Simulation summary

Ta2NbC3 [P-6, hexagonal] / DFT-PBE / enthalpy of formation: -0.13 eV per atom
cubic LaAlO3 [Pm-3m], +0.8% biaxial strain in the (001) plane / PBEsol+D3(BJ) / calculated VBM–CBM gap: 3.28 eV; vs experimental value: unstrained LaAlO3 (perovskite): band gap 5.6 eV (d-state bandgap)
MgZn2O3 [P6_3mc, hexagonal], +2.4% uniaxial strain along [1-100] / PET-OMAD-S (machine-learned potential) / mean atomic volume: 11.9 Å³/atom
Hf2Ti2VN5 [Imm2, orthorhombic] / DFT (LDA) / magnetization M: 0.00 μB per atom
InGa3Al2N6 [P3m1, trigonal] / SCAN / CBM effective mass: 0.21 m0
Pb2CGe [P-4m2] / SevenNet-l3i5 (machine-learned potential) / elastic stiffness constant C44: 14.82 GPa
Sr2TiSnO6 [Fm-3m, cubic], +2% biaxial strain in the (001) plane, other dimensions held / DFT-PBEsol / average nearest-neighbour interatomic distance: 2.147 angstrom / shortest Ti–neighbor distance in the first coordination shell: 1.939 angstrom / maximum first-shell Ti–neighbour separation r_max: 1.982 angstrom
W2S3Se, sheet / WC / calculated lowest direct bandgap: 1.842 eV
Sn4S3Se4Te [P3m1, trigonal], +1.5% uniaxial strain along [0001] / r²SCAN+D3(BJ) / a: 3.787 angstrom / cell parameter along the c axis: 25.18 angstrom / ρ: 5.386 g/cm3 / average nearest-neighbour interatomic distance: 2.673 angstrom / shortest S–neighbor distance in the first coordination shell: 2.610 angstrom / maximum first-shell S–neighbour separation r_max: 2.613 angstrom
SmFe5In [P6_3/mmc, hexagonal] / DFT-PBE / a: 5.007 angstrom / cell parameter along the c axis: 20.08 angstrom
SnMoSeTe3 [P3m1] / DFT (LDA) / electronic DOS in a window of about ±0.2 eV centered on the Fermi energy: 0.365 states/eV per atom
In4TeSeS2 [P3m1, trigonal], +3% biaxial strain in the (0001) plane, other dimensions held / MACE-MPA-0+D3(BJ) (machine-learned potential) / total energy per atom referenced to zero strain: 12.96 meV per atom / ⟨σ∥⟩ (tension positive): 2.155 GPa